First-principles data

Formula, Space group, System, Theory, Work function φ [eV]
MgPt5Ag2, I4/mmm, "(100) surface, 9.8 Å film", vdW-DF3-opt1, 5.2